DFT results

formula	symmetry	functional	result
Mo-Cr-Mn compound MoCrMn<sub>4</sub>	F-43m	DFT (r2SCAN)	Mo 4d partial density of states at the Fermi level per eV per Mo atom 0.84; Cr 3d partial density of states at the Fermi level per eV per Cr atom 0.70; Mn 3d partial density of states at the Fermi level per eV per Mn atom 0.53
Y<sub>8</sub>SiP<sub>3</sub>Se<sub>4</sub>	R-3m	DFT (r2SCAN)	N(E<sub>F</sub>) 0.31 per eV per atom
Rb2AgFeBr6	Fm-3m	r2SCAN+U+rVV10	average volume per atom 30.0 Å^3/atom
Gd-Co-Ni compound Gd<sub>3</sub>CoNi	C2/m	DFT (r2SCAN)	ħω_p (intraband, unscreened) 2.54 eV; minimum principal-axis bare plasma energy ħω_p,min 2.09 eV; first (lowest) plasmon energy 12.74 eV; plasmonic figure of merit −ε′/ε″ at 633 nm 0.06; solar absorptance of an opaque sample 44 %; VLT (10 nm film) 26 %
MgGeF<sub>6</sub>	R-3	DFT (r2SCAN)	G-modulus 39.9 GPa; Young modulus 83.5 GPa; Poisson ratio 0.05; mass density 3.68 g/cm^3; bulk modulus 25.3 GPa; universal elastic anisotropy (A<sub>U</sub>) 2.7
titanium nickel phosphide Ti<sub>6</sub>NiP<sub>2</sub>	P-62m	DFT (r2SCAN)	elastic modulus c<sub>11</sub> 289 GPa; elastic modulus c<sub>12</sub> 101 GPa; elastic modulus c<sub>13</sub> 109 GPa; elastic modulus c<sub>33</sub> 225 GPa; elastic modulus c<sub>44</sub> 108 GPa
CsNi(SeO4)2	R-3	r2SCAN+U	E<sub>form</sub> -1.04 eV per atom
calcium gallium oxide CaGa<sub>2</sub>O<sub>4</sub>	Pbcm	DFT (r2SCAN)	electron effective mass 0.33 m₀